We ran HSE06 on r²SCAN geometries on a Zn atom (bonded to 4 O; 3.43 Å from the defect) at an O vacancy holding two H (charge +2; as one H on metal and a hydroxyl; the missing O was bonded to 2 In and 1 Zn; nearest metals In at 1.9 Å, Zn at 2.3 Å, In at 2.6 Å, Ga at 2.9 Å and Ga at 3.3 Å) in a-InGaZnO (In:Ga:Zn = 3:2:1) (remark: such values missed their lab check; a learned potential made the glass) and found that its ⁶⁷Zn NMR quadrupolar coupling parameter C_Q is 29.7 MHz. When a Zn atom (bonded to 4 O at 1.92 to 2.01 Å) in amorphous InGaZnO4 (quenched structure 3, no defects) is calculated with r2SCAN (remark: such values missed their lab check; a learned potential made the glass), the ⁶⁷Zn NMR quadrupolar coupling parameter C_Q is 29.4 MHz and the quadrupole asymmetry parameter η is 0.34. We ran HSE06 on r²SCAN geometries on a Zn atom (bonded to 4 O at 1.92 to 2.01 Å) in a-InGaZnO (In:Ga:Zn = 1:1:4) (quenched structure 4, no defects) (remark: such values missed their lab check; a learned potential made the glass) and found that its ⁶⁷Zn NMR quadrupolar coupling parameter C_Q is 10.7 MHz. When a Zn atom (bonded to 4 O; to 5 O without the defect; 3.17 Å from the defect) at interstitial H (charge -1; as a hydroxyl; nearest metals Zn at 2.4 Å, Zn at 2.5 Å, Zn at 2.5 Å, Zn at 2.6 Å and Zn at 2.7 Å) in amorphous InZnO_x (In/Zn = 1/5) is calculated with HSE06 on r²SCAN geometries (remark: such values missed their lab check; a learned potential made the glass; metals trap two of the electrons, and in HSE06 such forms are almost never as stable as charge +1; includes a lasting rearrangement of the glass), the ⁶⁷Zn NMR quadrupolar coupling parameter C_Q is 19.1 MHz.